DFT (LDA) run on wurtzite AlN co-doped with Ca (16.7% of cation sites) and Ta (8.33% of cation sites), σ = 0, Al36Ca8Ta4N48 SQS (one configuration), homogeneous P reversal, wurtzite → h-BN-like → inverted wurtzite (remark: not checked against measurements) finished: activation barrier for ferroelectric switching = 154.3 meV per formula unit, energy of the switched state referenced to the as-built state, dopants staying on the same sites = 19.4 meV per formula unit, switched charge density along c divided by two (Ps) = 122.9 μC/cm2
ωB97M(2)//PBE0-D3(BJ) run on gas-phase reaction Pt(CO)4 → Pt(CO)3 + CO (remark: not checked against measurements) finished: BDE at 298 K = 59.9 kJ mol⁻¹
r2SCAN ΔSCF on r2SCAN+rVV10 geometries run on amorphous HfO2 with 6.7 OH groups/nm², Cl atom (bonded to Ti; accepting 3 H bonds from O; one of 3 alike) of intact adsorbed TiCl4, areal coverage of 0.84 per square nanometer (remark: not checked against measurements; one small patch, and a learned potential made the glass; a bond of the surface opens) finished: Cl 2p3/2 binding energy shift relative to Cl bonded to Ti in gas-phase TiCl4 = -3.19 eV, initial-state component of the Cl 2p3/2 binding energy shift with respect to Cl bound to Ti in gaseous TiCl4 = -2.18 eV, final-state contribution to the Cl 2p3/2 core-level shift relative to Cl bonded to Ti in gas-phase TiCl4 = -1.01 eV
rev-vdW-DF2 run on F2 on TiN(111) with θ(O) = 1 ML in the next N lattice positions and θ(H) = 1/3 ML on top of the O, coverage 1.08 per nm², reacted: split into 2 × F (on Ti), 1 F-F bond opened (remark: not checked against measurements; an idealized termination) finished: reactive adsorption energy E_ads vs. gas-phase adsorbate (more negative = stronger binding) = -7.55 eV